formula  symmetry  system  method  remark  result  experiment
Y2TeH4  R-3m, rhombohedral  -  DFT-HSE06  -  calculated E_g (direct) 2.155 eV  -
Cs4OBrI  I4mm, tetragonal  -  DFT-r2SCAN  without LO-TO splitting  highest Γ-point phonon frequency 208 cm^-1  -
Ag3Au3H4F2  Cm, monoclinic  -  PET-MAD-S 1.6 (machine-learned potential)  -  volume 13 Å³ per atom  -
MgIn2P2  P63/mmc  -  PET-OMat-S (machine-learned potential)  -  G_H 26.20 GPa; E_VRH 67.71 GPa; C11 97.33 GPa; C12 34.26 GPa; C13 30.59 GPa; C33 103.8 GPa  -
Ge2SSe  I41/amd  -  BEEF-vdW  -  formation energy -0.2 eV/atom  -
Ti2Mo2Ru  I4/mmm  -  DFT-PBEsol  -  C33 391.8 GPa; C44 90.68 GPa; Poisson's ratio (Hill) 0.289; longitudinal sound velocity v_l (polycrystalline) 6.497 km s⁻¹; transverse acoustic velocity v_T in polycrystalline form 3.541 km s⁻¹; elastic Debye temperature θ_D 478.6 K  -
Fr5CuO2Po  P4/mmm, tetragonal  under uniaxial strain of +1.5% in the [110] direction, other dimensions fixed  DFT-PBEsol  -  energy difference ΔE with respect to the unstrained lattice 0.720 meV/atom; σ (uniaxial, tension positive) 0.397 GPa  -
zincblende AlP  F-43m, cubic  biaxial ε_∥ = -0.8%, (111) plane  DFT-HSE06  -  calculated E_g (direct) 4.249 eV  unstrained AlP (zincblende, F-43m): smallest direct gap = 3.62 eV (300 K, excitonic gap, photoluminescence)
RbGaH4  F-43m, cubic  -  r2SCAN+D3(BJ)-ATM  without LO-TO splitting  highest Γ-point phonon frequency 1875 cm^-1  -
HfNb3P4  Pm-3m, cubic  -  PET-OMAD-S (machine-learned potential)  without LO-TO splitting  highest Γ-point phonon frequency 376 cm^-1  -
TaNb3CN3  P4mm  -  DFT-PBEsol  -  density of states N(E) averaged over approximately E_F ± 0.2 eV 0.404 states/eV per atom; G_H 164.0 GPa; E_VRH 422.1 GPa; C11 562.7 GPa; C12 302.5 GPa; C13 170.1 GPa  -
LiAgSO4  I-4  -  PBEsol+D3  -  C33 56.30 GPa; C44 1.10 GPa; Poisson's ratio (Hill) 0.465; longitudinal sound velocity v_l (polycrystalline) 3.876 km s⁻¹; transverse acoustic velocity v_T in polycrystalline form 0.989 km s⁻¹; elastic Debye temperature θ_D 140.5 K  -